DFT results

## bulk ZnTe (F-43m) in which Sb substitutes for 6.25% of the Te (N_Sb = 1.1×10²¹ cm⁻³), periodic array of neutral dopants, at the undoped r2SCAN+rVV10 lattice, no spin-orbit coupling
TASK on r2SCAN geometries results
remark: not checked against measurements
spectral weight retained by the unfolded band at EF: 65 %
proportion of the band's wavefunction weight on Sb sites at E = EF: 21 %
projected weight of the undoped band on the atom to be replaced, at the Fermi surface: 5.1 %

## bulk BAs (F-43m) in which C substitutes for 6.25% of the B (N_C = 2.3×10²¹ cm⁻³), periodic array of neutral dopants, at the undoped r2SCAN lattice, no spin-orbit coupling
LAK on r2SCAN geometries results
remark: not checked against measurements; the band is ill-defined at some k-points
spectral weight retained by the unfolded band at EF: 69 %
proportion of the band's wavefunction weight on C sites at E = EF: 12 %
projected weight of the undoped band on the atom to be replaced, at the Fermi surface: 2.7 %